HSE06 at r²SCAN's lattice gives the oxygen-aluminum pair (O_{i}–Al_{Ga}) in indium gallium zinc oxide [P2/m, No. 10] (Ga and Zn arranged in rows, defect of C1 symmetry in the -2 charge state) (remark: the structure may be metastable in r2SCAN) an average distance between the defect Al atom and 3 neighboring O atoms of 1.792 angstrom and a bond length r(O–Ga) in the defect centre of 1.855 angstrom.

LAK on r²SCAN geometries predicts that an In atom (bonded to 5 O; 2.63 Å from the defect) at interstitial H (charge +1; as a hydroxyl; nearest metals In at 2.6 Å, Zn at 2.7 Å, In at 2.8 Å, Zn at 2.9 Å and In at 3.0 Å) in amorphous indium gallium zinc oxide with an atomic ratio of In:Ga:Zn = 1:2:1 (remark: such values missed their lab check, which had only other elements; a learned potential made the glass; the sign means little, as η is near 1) has a ¹¹⁵In quadrupolar coupling constant C_Q of 217 MHz.

r²SCAN predicts that the 11 O atoms (those within 4 Å of the defect) at interstitial H (charge -1; as H on metal; nearest metals Zn at 1.6 Å, Zn at 2.2 Å, Zn at 2.4 Å, Zn at 2.8 Å and Ga at 2.8 Å) in amorphous oxide of Ga and Zn in the atomic ratio 1:1 (remark: not checked against measurements; a learned potential made the glass; usually not the lowest form at this charge; includes a lasting rearrangement of the glass; without the cell's charged background, about 0.2 eV higher per unit of positive charge) has an average defect-induced change in the initial-state O 1s binding energy of the same atoms of 0.00 eV.

GGA-PBEsol predicts that Sr+W co-substituted ZrO2 with the tetragonal P42/nmc structure (cation-site fractions: 6.25% Sr, 6.25% W) (zero pressure, one Zr28Sr2W2O64 SQS) (remark: not checked against measurements) has a shortest cell edge in the pseudocubic setting of 5.098 angstrom, an intermediate-length cell edge in the pseudocubic setting of 5.118 angstrom and a largest of the three pseudocubic cell lengths of 5.218 angstrom.

r²SCAN predicts that the silicon-silicon pair (Si_{La}–Si_{La}) in hexagonal lanthanum(III) oxide (defect charge of 0) has a net atomic charge from Bader analysis for one O atom 3.8 Å from the center of the defect of -1.55 e, a net atomic charge from Bader analysis for one O atom 4.4 Å from the center of the defect of -1.39 e, a net atomic charge from Bader analysis for one O atom 4.5 Å from the center of the defect of -1.39 e, an average partial charge from Bader analysis of 4 lanthanum atoms 4.7 Å away from the defect center of 2.08 e and a net atomic charge from Bader analysis for one O atom 5.7 Å from the center of the defect of -1.40 e.

DD-RSH-CAM gives substitutional scandium on the hafnium site in zircon-type hafnium orthosilicate (remark: less sure for a partly filled d or f shell; a lower state may be missing; this method missed its lab check) a (+1/-1) transition level above the valence band of 1.62 eV and a (+1/-1) transition level below the conduction band of 7.27 eV.

DD-PBE0 on HSE06 geometries predicts that W on Hf's site in HfZrO4 [Pc] (polar orthorhombic phase, Hf and Zr in alternate (001) planes, charge -2, spin 1, about C1 symmetry, nucleus: O with 2 Zr at 2.12 to 2.24 Å, 1 W at 2.18 Å and 1 Hf at 2.24 Å, 2.18 Å from the atom with the most spin) (remark: this charge is never the stable one; the sign means little, as η is near 1) has an electric quadrupole interaction constant eQV_zz/h of O-17 of 1.38 MHz.

r²SCAN gives an O atom (bonded to 3 In and 1 Zn; 2.77 Å from the defect) at an O vacancy (charge +2; the missing O was bonded to 2 In, 1 Ga and 1 Zn; nearest metals Zn at 2.2 Å, Ga at 2.3 Å, In at 2.5 Å, In at 2.5 Å and Ga at 3.2 Å) in amorphous indium gallium zinc oxide with an atomic ratio of In:Ga:Zn = 4:1:1 (remark: such values missed their lab check; a learned potential made the glass; includes a lasting rearrangement of the glass) a C_Q(¹⁷O) of 3.56 MHz and an EFG asymmetry parameter η of 0.71.

r²SCAN+rVV10 gives a surface N atom (bonded to 3 Ga, and to Si of the adsorbate; 0.1 Å above the adsorbate-free surface's top heavy atom) beside reacted SiH3(NiPr2) (split into C6H16NSi (on Ga and N) and H (on Ga)) on pristine GaN (10-10) facet (θ = 1.01 nm⁻²) (remark: other products may be lower) a N-Ga bond length (min) of 1.96 angstrom, a max. N-Ga bond distance of 2.05 angstrom and a N(surface)-Si(adsorbate) bond distance of 1.73 angstrom.

PBEsol ΔSCF on HSE06 geometries predicts that an O atom (bonded to 4 Ga at 1.90 to 2.19 Å; 4.8 Å from the defect's centre; 3.5 Å into the β-Ga2O3 from the interface) at an O vacancy (charge +2; 3.1 Å into the β-Ga2O3 from the interface) in a stack of β-phase Ga2O3(-201) with an amorphous Al2O3 overlayer (remark: atoms' shifts narrowly missed their lab check; one small model of the interface; the glass has partly ordered) has a shift in O 1s binding energy relative to the average O 1s line in pristine β-Ga2O3 of 0.55 eV, an initial-state part of the O 1s shift (relative to the mean line inside the β-Ga2O3 without the defect) of 0.70 eV and a final-state (screening) part of the O 1s shift (relative to the mean line inside the β-Ga2O3 without the defect) of -0.15 eV.

r²SCAN-D4/SMD//B3LYP-D4 gives the aqueous cleavage of the Si-O bond of Si(OH)F2-OSiH3 (a cluster model of SiO2) by OH⁻ (4 further explicit waters, etchant at 1 mol/L, associative path) (remark: this method missed its lab check; the change with temperature is unreliable) a log10 of the per-bond transition state theory rate in s⁻¹ at 80 °C in 1 M etchant of 4.9.

rev-vdW-DF2 gives the band of the antisymmetric deformation of CH3 bonded to N (mixed with the antisymmetric deformation of CH3 bonded to C; 6 modes per cell) at the reacting site after the step N-H* + Hf(NEtMe)4 → N-Hf(NEtMe)3* + HNEtMe on Si(100)-(2×1) with 0.5 ML NH2 and 0.5 ML H (one of each on every dimer, NH2 all on one side of the row) (A_cell = 1.2 nm²) (remark: not checked against measurements; the product may have lower forms) an IR intensity per cell with the field normal to the surface of 4.5 km/mol.

HSE predicts that Mg on Si's site next to Sc on Si's site in 4H-SiC [P63mc] (4H polytype, charge 0, spin 3/2, on the hexagonal site of Si and the quasi-cubic site of Si, about Cs symmetry, nucleus: Si with 4 C at 1.82 to 1.89 Å, 1.82 Å from the atom with the most spin, mean of 2 alike) (remark: the ground state is unsure; the isotropic part lacks core polarization) has an isotropic hyperfine constant a(²⁹Si) of 9.77 MHz and a silicon-29 dipolar hyperfine coupling constant (A∥ − A_iso)/2 of 0.19 MHz.

HSE06 on r²SCAN geometries predicts that interstitial N at the threading mixed (a+c) dislocation in aluminium nitride [P63mc, No. 186] (1/3⟨11-23⟩ dislocation on (1-100), line parallel to [0001], energetically preferred core among those found, defect–defect distance along the line 10.0 Å) (remark: the same calculation in r2SCAN missed its lab check in Si; the core shifts or is rebuilt, so it depends on the defects' spacing; may not be converged with the cell's size) has a dislocation binding energy of the defect with charge -1, positive if attractive of 4.73 eV, a dislocation binding energy of the defect with charge +1, positive if attractive of 3.62 eV, a dislocation binding energy of the defect with charge 0, positive if attractive of 4.07 eV and a dislocation binding energy of the defect with charge -3, positive if attractive of 6.91 eV.

r²SCAN+rVV10 gives polar Pca2₁ Hf0.5Zr0.5O2 with cation-site fractions of 6.25% Ca and 12.5% Ta (zero stress, one Hf13Zr13Ta4Ca2O64 SQS supercell, coherent switching path through the t-phase) (remark: the tetragonal structure is distorted) a V‡ per cation site of 33.72 Å^3 and a calculated VBM–CBM gap (at the transition state) of 4.2 eV.

HSE gives substitutional rhodium on the silicon site in silicon carbodiimide nitride [Aea2, No. 41] (each chemical potential set to the energy per atom of the pure element) (remark: a hybrid suits this metal reservoir poorly; not checked against measurements) an E_form at the VBM (q = -4) of 23.11 eV.